Computed values

formula & system & method & maximum Cl–Ti–Cl valence angle [deg] \\
\hline
gaseous TiCl3Br⁺ & doublet, cation of: bromotrichlorotitanium & ωB97X-D3(BJ) & 116 \\